First-principles data

[ωB97M-V/C-PCM//B3LYP-D4] the aqueous cleavage of the Si-O bond of Si(OH)3-OH by OH⁻, 1 further explicit water, etchant at 1 mol/L, associative path (remark: this method missed its lab check; the change with temperature is unreliable; with so few waters the barrier may be far off): log10 of the Eyring rate per bond in s⁻¹ (80 °C, 1 mol/L of etchant) = 6.4
[RPBE] tin atom replacing ruthenium at the Σ3 [1-10](111) symmetric tilt grain boundary in RuAl of CsCl type, one impurity atom per 0.62 nm² (remark: not checked against measurements; a lower, rearranged form isn't counted; may depend strongly on the coverage; the fracture surfaces are metastable): Rice-Wang change in the work of separation per solute atom (negative if embrittling) (solute at its most stable site on either fracture surface) = -3.31 eV